Formula, Symmetry, Case, Method, Remark, Principal ¹³⁹La hyperfine value (smallest in size) [MHz], Principal ¹³⁹La hyperfine value (middle in size) [MHz], Principal ¹³⁹La hyperfine value (largest in size) [MHz]
hexagonal La2O3, P-3m1, "F on O's site next to Hf on La's site, charge -1, spin 1/2, on the O site with 6 La at a mean 2.73 Å, about C1 symmetry, nucleus: La with 7 O at 2.30 to 2.90 Å, 3.7 Å from the atom with the most spin", DFT-HSE06, the cell is far too small for this state; the isotropic part lacks core polarization, 8.28, 11.0, 29.6